Calculations on the (11-20) surface of rhombohedral ordered Mg0.25Hg0.25Zn0.5S (R3m) (5.9 Å film) with r²SCAN yield an ionization energy of 6.17 eV.

Calculations on a sheet of monoclinic ordered PtS1.5Se0.5 (Cm) (2 layers) with r2SCAN-L (remark: doubtful) yield an ionization energy of 6.02 eV.

With PBEsol, we obtain for the (1 1 0) surface of cubic CaBa2SeO6 (Fm-3m) (5.8 Å film) an ionization energy of 4.80 eV.

With mBEEF, we obtain for the (11-20) surface of rhombohedral PbMgSe2 (R3m) (8.0 Å film) an ionization energy of 5.16 eV.